Simulation summary

Ba2B10O17 in P-1 by PBE+D3 -> heat of formation -2.61 eV per atom
C14 Fe2Sc in P63/mmc by BEEF-vdW -> heat of formation -0.24 eV per atom
cubic perovskite TiCaO3 by vdW-DF-cx -> heat of formation -3.26 eV per atom [experiment: TiCaO3 (perovskite, Pnma): formation enthalpy -397 kcal/mol, or -3.44 eV/atom (298 K)]
phenacite-type Ge3N4 by revPBE -> heat of formation 0.13 eV per atom [experiment: Ge3N4 (phase not stated): formation enthalpy -63 kJ/mol]